Simulation summary

| crystal | system | functional | remark | log10 of the reaction rate per bond in s⁻¹ at 400 °C, in equilibrium with the gas at 1 bar | log10 of the reaction rate per bond in s⁻¹ at 900 °C, in equilibrium with the gas at 1 bar |
|---|---|---|---|---|---|
| hydrogenated amorphous silicon (a-Si:H) containing 10% hydrogen (H12Si108 supercell) | reaction Si-Si + H2 → Si-H + H-Si of one molecule with one Si-Si bond, at one 2.37 Å bond picked for a low transition state, with the attacked Si bonded to 4 Si, and the leaving Si to 4 Si at angles of 84°, 121° and 131° to the bond | transition-state theory on r²SCAN+rVV10 | not checked against measurements; a learned potential made the glass; other bonds change too; some cells of the glass have a lower form; the highest of 2 saddles; a higher saddle may lie on the way; no tunnelling or back reaction | -1.3 | 2.1 |